We ran PBEsol+U on CdZnAlGa3O8 (#160) and found that its mixing energy relative to CdZnGa4O8 and CdZnAl4O8 in the F-43m structure is 3.908 meV per atom.